Relaxed structures from a DFT study of the reaction Co(CO)3(NO)* → Co(CO)2(NO)* + CO* on Si-terminated CoSi2(111) precovered with 5.4 CH3 per nm²

They can include metastable forms and reference structures, such as a clean host or a free molecule. Learned potentials proposed many of the starting structures, and made any amorphous part.

A slab (C6Co36H18Si72), relaxed in rev-vdW-DF2 with the first 54 atoms held:
132
Lattice="11.3475 0 0 -5.6737 9.8272 0 0 0 30" pbc="T T F"
Si 0 2.184 6
Si 3.783 2.184 6
Si 7.565 2.184 6
Si -1.891 5.46 6
Si 1.891 5.46 6
Si 5.674 5.46 6
Si -3.782 8.735 6
Si 0 8.735 6
Si 3.783 8.735 6
Co 1.891 1.092 6.772
Co 5.674 1.092 6.772
Co 9.456 1.092 6.772
Co 0 4.368 6.772
Co 3.783 4.368 6.772
Co 7.565 4.368 6.772
Co -1.891 7.643 6.772
Co 1.891 7.643 6.772
Co 5.674 7.643 6.772
Si 0 0 7.544
Si 3.783 0 7.544
Si 7.565 0 7.544
Si -1.891 3.276 7.544
Si 1.891 3.276 7.544
Si 5.674 3.276 7.544
Si -3.783 6.552 7.544
Si 0 6.552 7.544
Si 3.783 6.552 7.544
Si 1.891 1.092 9.088
Si 5.674 1.092 9.088
Si 9.456 1.092 9.088
Si 0 4.368 9.088
Si 3.783 4.368 9.088
Si 7.565 4.368 9.088
Si -1.891 7.643 9.088
Si 1.891 7.643 9.088
Si 5.674 7.643 9.088
Co 0 0 9.861
Co 3.783 0 9.861
Co 7.565 0 9.861
Co -1.891 3.276 9.861
Co 1.891 3.276 9.861
Co 5.674 3.276 9.861
Co -3.783 6.552 9.861
Co 0 6.552 9.861
Co 3.783 6.552 9.861
Si 0 2.184 10.633
Si 3.783 2.184 10.633
Si 7.565 2.184 10.633
Si -1.891 5.46 10.633
Si 1.891 5.46 10.633
Si 5.674 5.46 10.633
Si -3.782 8.735 10.633
Si 0 8.735 10.633
Si 3.783 8.735 10.633
Si 9.458 3.248 12.148
Si 5.697 3.275 12.131
Si -0.027 6.517 12.139
Si 3.776 6.53 12.135
Si 7.554 6.542 12.149
Si 1.882 9.808 12.135
Si 1.869 3.239 12.157
Si -1.918 9.797 12.157
Si 5.67 9.808 12.154
Co 3.783 2.166 12.898
Co 7.55 2.151 13.02
Co -1.923 5.426 13.04
Co 1.851 5.417 12.988
Co 5.649 5.442 13.021
Co -0.043 8.696 12.99
Co 3.746 8.7 13.018
Co -0.001 2.139 13.057
Co -3.812 8.735 13.054
Si 5.658 1.074 13.508
Si 3.77 4.341 13.507
Si 1.862 7.614 13.502
Si 9.441 1.069 13.556
Si -0.023 4.346 13.571
Si 7.544 4.345 13.555
Si -1.913 7.616 13.568
Si 5.657 7.623 13.559
Si 1.953 1.114 13.665
Si 4.362 2.501 15.189
Si 2.547 5.841 15.244
Si 0.678 9.086 15.242
Si 8.2 2.542 15.328
Si 0.635 2.55 15.302
Si -1.232 5.825 15.338
Si 6.314 5.808 15.33
Si -3.133 9.078 15.299
Si 4.422 9.088 15.279
Co 6.3 1.453 15.627
Co 4.424 4.701 15.622
Co 8.233 4.738 15.641
Co 2.564 8.013 15.582
Co 10.116 1.45 15.674
Co 0.692 4.739 15.678
Co -1.207 8.036 15.67
Co 6.328 8.014 15.679
Co 2.514 1.435 15.958
Si 0.596 0.33 16.545
Si 4.459 0.355 16.513
Si 2.553 3.658 16.519
Si 8.208 0.353 16.619
Si -1.24 3.644 16.645
Si 6.313 3.632 16.617
Si -3.12 6.911 16.644
Si 0.688 6.933 16.621
Si 4.422 6.907 16.621
C 8.15 0.331 18.515
C -1.197 3.548 18.541
C 6.202 3.593 18.511
C 0.653 6.892 18.52
C 4.39 6.862 18.519
C -3.108 6.984 18.54
H 5.44 2.858 18.816
H 9.147 0.109 18.925
H 7.82 1.303 18.905
H 9.457 2.774 18.898
H -0.181 3.276 18.866
H 5.906 4.576 18.901
H 3.768 6.028 18.876
H 0.027 6.058 18.866
H -2.109 6.739 18.926
H 1.666 6.739 18.916
H 5.407 6.733 18.913
H 0.243 7.829 18.925
H 3.989 7.805 18.916
H -3.368 8.002 18.869
H 1.768 9.395 18.867
H 7.165 3.317 18.965
H -1.479 4.505 19.003
H 7.52 6.273 18.971
